Simulation summary

According to DFT-PBEsol, ScSn3 (P6_3/mmc) has an average DOS within approximately ±0.4 eV of the Fermi level of 0.590 states/eV per atom.
At the DFT-r2SCAN level, Zr_Ti (site 3 of 3) in VTi3Si4 (Pmmm) (1 in 12) shows an average DOS within approximately ±0.4 eV of the Fermi level of 0.576 states/eV per atom.